Calculations on CdTe3 [C2/c] (temperature: 300) with Boltzmann equation in r2SCAN+rVV10 yield a mean lattice thermal conductivity at 300 K by the Boltzmann equation in r2SCAN of 0.47 W/(m K), a lattice thermal conductivity in its worst direction at 300 K by the Boltzmann equation in r2SCAN of 0.45 W/(m K), a ratio of the best direction's lattice thermal conductivity to the worst's at 300 K by the Boltzmann equation in r2SCAN of 1.10, a mean width of the phonons, as a share of their frequency, at 300 K by the Boltzmann equation in r2SCAN of 3.98 % and a share of the lattice thermal conductivity that is tunnelling between modes at 300 K by the Boltzmann equation in r2SCAN of 32.41 %.